Crystal  Symmetry  Method  Remark  Lowest optical phonon at the zone centre (negative if imaginary) [cm⁻¹]
tetragonal potassium lithium niobium oxide (K2LiNbO4)  No. 82  MACE-MPA-0 (machine-learned potential)  doubtful: it relaxed to a cell whose proportions differ from the given one's by over 8%  64.32